Calculated properties

At the r²SCAN level, HfVAl (Imma) shows a Bader volume averaged over Hf sites of 17.6 Å^3, a Bader volume averaged over V sites of 16.1 Å^3 and a Bader volume averaged over Al sites of 18.5 Å^3.
At the r2SCAN+U level, Cu$_{3}$NiO$_{9}$P$_{2}$ (P2$_{1}$/c) shows an E$_{f}$ of -1.7 eV atom⁻¹.
At the r²SCAN level, Zn$_{5}$K$_{2}$P$_{4}$ (Cmcm) shows a V/N of 19 Å³/atom.
At the r²SCAN level, SnAuPr (P6$_{3}$/mmc) shows a Bader volume averaged over Pr sites of 22.0 Å^3, a Bader volume averaged over Au sites of 28.1 Å^3 and a Bader volume averaged over Sn sites of 27.9 Å^3.
At the r2SCAN+rVV10 level, MgHgSn2As4 (I-4) shows a pressure derivative of the band gap of 86.6 meV/GPa, a calculated dE_g/d ln V of -4.88 eV, a calculated dE_g^dir/d ln V of -4.88 eV and a B of 56.4 GPa.
At the r2SCAN + spin-orbit coupling level, LiSiON (Pca2$_{1}$) shows a band gap E$_{g}$ including spin-orbit coupling (r2SCAN) of 6.16 eV.
According to r²SCAN, barium strontium vanadium nitride (BaSrV$_4$N$_8$) (#162) has an electron effective mass in the ab plane of 5.3 m0 and an effective mass of electrons along the crystallographic c axis of 14 m0.
According to r²SCAN, In$_{5}$Rh$_{2}$Hf$_{4}$ (P2/m) has a Rh-site V$_{zz}$ of 10.6 ×10²¹ V/m² and a rhodium electric field gradient (EFG) asymmetry parameter of 0.46.